Calculated properties

Y₇Sn₃C₂(001) [#139] by RPBE => RPBE ΔE_ads(*N) -0.41 eV
BaSrFe2O6 [P4/mmm] by r²SCAN+U => energy above the convex hull of competing phases 26 meV/atom, Fermi-level density of states 0.14 per eV per atom
Ba₃MgAl₈ [#166] by r2SCAN => net magnetic moment μ 0.00 μB/atom
calcium magnesium disilicate [#2] by r2SCAN => crystal density 3.05 g/cm^3, energy above the convex hull of competing phases 21 meV/atom, cohesive energy of the solid 6.19 eV atom⁻¹ [observed: CaMgSi2O6 (clinopyroxene, C2/c): density 3.28 g/cm³ (298 K)]
WSe2, doped with 10^20.65 cm⁻³ Nb, grown at 1100 °C with anion share 0.85 by VASP (PBEsol) => log10 hole carrier concentration (cm-3) 20.65, acceptor ionization energy EA 0.0789 eV, decimal logarithm of the solubility in atoms per cubic centimetre 21.11, supersaturation of the dopant -0.317 eV
TiN metal gate on 2.1 nm HfO₂ over 0.5 nm SiO₂ (cap plane: 1 Y, oxygen plane: 3 N, contact plane: 4 Hf) by PBE => ideal work of adhesion 7.98 J/m2
strontium lutetium oxide [#62] by r²SCAN+rVV10 => crystal density 8.65 g/cm^3, energy above the convex hull of competing phases -36 meV/atom, cohesive energy of the solid 6.92 eV atom⁻¹
NdNiSi₂ [#63], face: (0 1 0) by a learned potential, on slabs that it relaxed and DFT didn't => average surface energy of the equilibrium crystal shape from slabs relaxed with a machine-learned potential rather than DFT 1.69 J/m2, Wulff area fraction of the main facet family from slabs relaxed with a machine-learning potential but not with DFT 39 %, flatness of the Wulff polyhedron based on surface slabs relaxed only with a machine-learned force field 1, elongation of the Wulff construction from slabs optimized with a machine learning interatomic potential but not with DFT 1.11, Wulff shape sphericity (MLIP-relaxed slabs, no DFT relaxation) 0.96, {010} contribution to the surface area of the equilibrium crystal shape (ECS), from slabs optimized with an ML potential rather than DFT 0.0 %
aluminum alloyed with 0.3% calcium and having 200 nm grains with Σ5(310) boundaries by PBE segregation energy in McLean's isotherm => solute concentration in the grain interior 0.236 at%
Y₂Fe [#140] by PBE => net magnetic moment μ 0.00 μB/atom
TlPb2Br4Cl3 [C2/m] by r2SCAN => crystal density 5.71 g/cm^3, energy above the convex hull of competing phases 20 meV/atom, cohesive energy of the solid 2.70 eV atom⁻¹
Li₂Lu₂Cu₂P₃(0001) [#166] by r2SCAN => surface energy 0.23 J/m2